cuprite Cu2O, N_O–v_O complex, charge -1, Cs but nearly C3v symmetry, local vibrational mode: the 3rd highest of 3 by PBEsol at r²SCAN's lattice (remark: its lab check passed, but had no case like this; the structure may be metastable in r2SCAN) => harmonic vibrational frequency 680 cm^-1
low-cristobalite SiO2(101) (single-silanol coverage: 4.9 nm⁻²), band of the rock of CH3 bonded to C (mixed with the C-C stretch of CH2 bonded to C and Si; wag of CH2 bonded to C and Si; one mode per cell) at the reacting site after the step O-H* + Si(nPr)Cl3 → O-Si(nPr)Cl2* + HCl, 1.6 nm² supercell by PBEsol (remark: such values missed their lab check in r2SCAN+rVV10; the product may have lower forms) => harmonic frequency 1056 cm^-1
clean (-111) facet of m-HfO2, band of the rock of CH3 bonded to N (mixed with the antisymmetric N-C stretch of CH3 bonded to N; the lower in wavenumber of 2 such; 3 modes per cell) at the reacting site after the step SiMe3(NMe2) → SiMe3* + NMe2*, 1.3 nm² supercell by r²SCAN+rVV10 (remark: such values missed their lab check in r2SCAN+rVV10; the product may have lower forms) => harmonic band position averaged over modes with intensities as weights 1122 cm^-1, harmonic band position after H → D exchange 986 cm^-1
saturated GaN(10-10) with one Ga–NH2 bond per topmost Ga and one N–H bond per topmost N, band of the scissor of NH2 bonded to Ga (one mode per cell) at the reacting site after the step N-H* + SiMe3(NMe2) → N-SiMe3* + HNMe2, 1.0 nm² supercell by rev-vdW-DF2 (remark: the product may have lower forms) => harmonic frequency 1531 cm^-1
hydroxylated α-Al2O3(0001) slab bearing 15.3 bridging OH per square nanometer of surface, band of the Hf-O stretch of O bonded to two Al and Hf (mixed with the Al-O stretch of O bonded to two Al and Hf; one mode per cell) at the reacting site after the step O-H* + HfCl4 → O-HfCl3* + HCl, 1.4 nm² supercell by rev-vdW-DF2 (remark: such values missed their lab check in r2SCAN+rVV10; the product may have lower forms) => harmonic frequency 738 cm^-1
pristine Rh(111) slab, band of the C-H stretch of CH bonded to two C and Ru (5 modes per cell) at the reacting site after the step RuCp2 → Ru(C5H5)* + C5H5*, 1.0 nm² supercell by r²SCAN+rVV10 (remark: such values missed their lab check in r2SCAN+rVV10; the product may have lower forms) => harmonic band position averaged over modes with intensities as weights 3237 cm^-1, anharmonic wavenumber ν̃_anh (Morse approximation) 3111 cm^-1, harmonic band position after H → D exchange 2409 cm^-1
β-Si3N4(0001) with 6.0 NH2 and 6.0 NH per nm², band of the Si-N stretch of NH2 bonded to Si (2 modes per cell) at the reacting site after the step N-H* + HfCp(NMe2)3 → N-Hf(C5H5)(NMe2)2* + HNMe2, 1.5 nm² cell by r²SCAN+rVV10 (remark: such values missed their lab check in r2SCAN+rVV10; the product may have lower forms) => harmonic band position averaged over modes with intensities as weights 849 cm^-1, harmonic band position after H → D exchange 811 cm^-1
amorphous InGaZnO4 with 6.9 OH per nm², loss peak (mostly the antisymmetric deformation of CH3 bonded to Sn; the higher in wavenumber of 2 such) in the infrared difference spectrum (after less before, reacting groups only, field normal to the surface, 20 cm-1 line width) of the step O-SnMe3* + H2O → O-SnMe2(OH)* + CH4 (earlier: SnMe4 binds at O-H and loses Me as CH4), 1.2 nm² cell by r²SCAN+rVV10 (remark: such values missed their lab check in r2SCAN+rVV10; one small patch, and a learned potential made the glass; the product may have lower forms) => harmonic frequency 1460 cm^-1
bare Cu(110), band of the rock of CH3 bonded to Si (mixed with the antisymmetric Si-C stretch of CH3 bonded to Si; the lower in wavenumber of 2 such; 4 modes per cell) at the reacting site after the step SiMe3(NMe2) → SiMe3* + NMe2*, 1.1 nm² cell by PBEsol (remark: such values missed their lab check in r2SCAN+rVV10; the product may have lower forms) => harmonic band position averaged over modes with intensities as weights 677 cm^-1
wurtzite ZnO (P63mc), N on O's site next to S on O's site, charge -1, C1 symmetry, local vibrational mode: the highest of 4 by PBEsol at r²SCAN's lattice (remark: its lab check passed, but had no case like this) => harmonic vibrational frequency 651 cm^-1
bare Ir(111), band of the antisymmetric Pt-C stretch of CH3 bonded to Pt (one mode per cell) at the reacting site after the step Pt(MeCp)Me3 → Pt(MeCp)Me2* + Me*, 1.0 nm² cell by rev-vdW-DF2 (remark: such values missed their lab check in r2SCAN+rVV10; other bonds also changed, which the equation doesn't show; the product may have lower forms) => harmonic frequency 489 cm^-1
CuAu-I ordered In0.5Ga0.5As, Si_Ga center, In and Ga in alternate (001) planes (the real alloy is mostly random), charge +1, D2d symmetry, local vibrational mode: the highest of 2, 2-fold degenerate by HSE06 at r²SCAN's lattice => harmonic frequency calculated in the 64-atom host supercell with one k-point 367 cm^-1